MnFe2O4 (space group Imma) by spin-polarised G0W0@HSE06 (with PBEsol+U's spin-orbit coupling added) => splitting of the conduction edge between the spins by G0W0 from HSE06 with spin-orbit coupling 0.79 eV, band gap by G0W0 from HSE06 with spin-orbit coupling 1.85 eV, margin from the conduction edge up to the lowest empty d level by G0W0 from HSE06 with spin-orbit coupling 0.00 eV
monoclinic CuMnO$_{2}$ by spin-polarised G0W0@HSE06 (with PBEsol+U's spin-orbit coupling added) => splitting of the conduction edge between the spins by G0W0 from HSE06 with spin-orbit coupling 0.00 eV, band gap by G0W0 from HSE06 with spin-orbit coupling 2.06 eV, margin from the conduction edge up to the lowest empty d level by G0W0 from HSE06 with spin-orbit coupling 0.00 eV
O$_{8}$Ti$_{3}$V (space group C222) by spin-polarised G0W0@HSE06 (with r2SCAN+U's spin-orbit coupling added) => splitting of the conduction edge between the spins by G0W0 from HSE06 with spin-orbit coupling 0.16 eV, band gap by G0W0 from HSE06 with spin-orbit coupling 2.58 eV, margin from the conduction edge up to the lowest empty d level by G0W0 from HSE06 with spin-orbit coupling 0.00 eV
Al$_{2}$CoO$_{4}$ spinel by spin-polarised G0W0@HSE06 (with r2SCAN+U's spin-orbit coupling added) => splitting of the conduction edge between the spins by G0W0 from HSE06 with spin-orbit coupling 0.00 eV, band gap by G0W0 from HSE06 with spin-orbit coupling 6.13 eV, margin from the conduction edge up to the lowest empty d level by G0W0 from HSE06 with spin-orbit coupling 0.51 eV
Mg2VO3 (space group P-3m1) by spin-polarised G0W0@HSE06 (with PBEsol+U's spin-orbit coupling added) => splitting of the conduction edge between the spins by G0W0 from HSE06 with spin-orbit coupling 0.00 eV, band gap by G0W0 from HSE06 with spin-orbit coupling 3.85 eV, margin from the conduction edge up to the lowest empty d level by G0W0 from HSE06 with spin-orbit coupling 1.25 eV
As$_{2}$CuS$_{6}$V (space group P1) by spin-polarised G0W0@HSE06 (with r2SCAN+U's spin-orbit coupling added) => splitting of the conduction edge between the spins by G0W0 from HSE06 with spin-orbit coupling 0.00 eV, band gap by G0W0 from HSE06 with spin-orbit coupling 1.71 eV, margin from the conduction edge up to the lowest empty d level by G0W0 from HSE06 with spin-orbit coupling 0.00 eV
CrFe$_{3}$O$_{8}$Zn$_{2}$ (space group R$\bar{3}$m) by spin-polarised G0W0@HSE06 (with r2SCAN+U's spin-orbit coupling added) => splitting of the conduction edge between the spins by G0W0 from HSE06 with spin-orbit coupling 1.43 eV, band gap by G0W0 from HSE06 with spin-orbit coupling 3.60 eV, margin from the conduction edge up to the lowest empty d level by G0W0 from HSE06 with spin-orbit coupling 0.00 eV
elpasolite CrF$_{6}$NaRb$_{2}$ by spin-polarised G0W0@HSE06 (with r2SCAN+U's spin-orbit coupling added) => splitting of the conduction edge between the spins by G0W0 from HSE06 with spin-orbit coupling 0.71 eV, band gap by G0W0 from HSE06 with spin-orbit coupling 8.57 eV, margin from the conduction edge up to the lowest empty d level by G0W0 from HSE06 with spin-orbit coupling 0.00 eV
CuVP2S6 (space group P1) by spin-polarised G0W0@HSE06 (with r2SCAN+U's spin-orbit coupling added) => splitting of the conduction edge between the spins by G0W0 from HSE06 with spin-orbit coupling 0.86 eV, band gap by G0W0 from HSE06 with spin-orbit coupling 2.07 eV, margin from the conduction edge up to the lowest empty d level by G0W0 from HSE06 with spin-orbit coupling 0.00 eV
NaV2O4 (space group C2/c) by spin-polarised G0W0@HSE06 (with PBEsol+U's spin-orbit coupling added) => splitting of the conduction edge between the spins by G0W0 from HSE06 with spin-orbit coupling 0.43 eV, band gap by G0W0 from HSE06 with spin-orbit coupling 2.05 eV, margin from the conduction edge up to the lowest empty d level by G0W0 from HSE06 with spin-orbit coupling 0.00 eV
CuFeO$_{3}$ (space group R$\bar{3}$) by spin-polarised G0W0@HSE06 (with PBEsol+U's spin-orbit coupling added) => splitting of the conduction edge between the spins by G0W0 from HSE06 with spin-orbit coupling 1.35 eV, band gap by G0W0 from HSE06 with spin-orbit coupling 1.92 eV, margin from the conduction edge up to the lowest empty d level by G0W0 from HSE06 with spin-orbit coupling 0.00 eV
O$_{7}$Si$_{2}$V$_{2}$ (space group P$\bar{1}$) by spin-polarised G0W0@HSE06 (with PBEsol+U's spin-orbit coupling added) => splitting of the conduction edge between the spins by G0W0 from HSE06 with spin-orbit coupling 0.00 eV, band gap by G0W0 from HSE06 with spin-orbit coupling 4.22 eV, margin from the conduction edge up to the lowest empty d level by G0W0 from HSE06 with spin-orbit coupling 0.00 eV
AgVP2S6 (space group P1) by spin-polarised G0W0@HSE06 (with r2SCAN+U's spin-orbit coupling added) => splitting of the conduction edge between the spins by G0W0 from HSE06 with spin-orbit coupling 0.96 eV, band gap by G0W0 from HSE06 with spin-orbit coupling 2.05 eV, margin from the conduction edge up to the lowest empty d level by G0W0 from HSE06 with spin-orbit coupling 0.00 eV
inverse spinel Fe$_{2}$NiO$_{4}$ (space group Imma) by spin-polarised G0W0@HSE06 (with PBEsol+U's spin-orbit coupling added) => splitting of the conduction edge between the spins by G0W0 from HSE06 with spin-orbit coupling 0.69 eV, band gap by G0W0 from HSE06 with spin-orbit coupling 3.33 eV, margin from the conduction edge up to the lowest empty d level by G0W0 from HSE06 with spin-orbit coupling 0.00 eV
Ca2VO3 (space group P-3m1) by spin-polarised G0W0@HSE06 (with r2SCAN+U's spin-orbit coupling added) => splitting of the conduction edge between the spins by G0W0 from HSE06 with spin-orbit coupling 0.00 eV, band gap by G0W0 from HSE06 with spin-orbit coupling 3.93 eV, margin from the conduction edge up to the lowest empty d level by G0W0 from HSE06 with spin-orbit coupling 0.00 eV
CaFe$_{3}$O$_{12}$Ti$_{4}$ (space group Im$\bar{3}$) by spin-polarised G0W0@HSE06 (with r2SCAN+U's spin-orbit coupling added) => splitting of the conduction edge between the spins by G0W0 from HSE06 with spin-orbit coupling 0.00 eV, band gap by G0W0 from HSE06 with spin-orbit coupling 1.96 eV, margin from the conduction edge up to the lowest empty d level by G0W0 from HSE06 with spin-orbit coupling 0.00 eV
4H-BaMnO$_{3}$ (space group P6$_{3}$/mmc) by spin-polarised G0W0@HSE06 (with PBEsol+U's spin-orbit coupling added) => splitting of the conduction edge between the spins by G0W0 from HSE06 with spin-orbit coupling 0.00 eV, band gap by G0W0 from HSE06 with spin-orbit coupling 3.94 eV, margin from the conduction edge up to the lowest empty d level by G0W0 from HSE06 with spin-orbit coupling 0.00 eV